First-principles data

Calculations on a surface Ti atom (bonded to 6 O; 1.4 Å below the adsorbate-free surface's top heavy atom) beside intact adsorbed HfI4 on hydroxylated anatase TiO2(001), with 4.7 terminal OH per nm² (coverage 0.78 per nm²) with r2SCAN ΔSCF on r2SCAN+rVV10 geometries (remark: its lab check passed, but had no case like this; the real surface's full reconstruction is left out; less sure for a transition metal in a compound) yield a Ti 2p3/2 core-level shift excluding final-state screening, relative to the same line of the substrate of -0.76 eV.